We ran r2SCAN meta-GGA on BaNiZnF6 (space group P312) (remark: without LO-TO splitting) and found that its highest Γ-point phonon frequency is 451 cm^-1.